At the MACE-MPA-0 (machine-learned potential) level, Ta₇Rh₆ (space group R3̄m) shows an E_form of -0.4 eV/atom.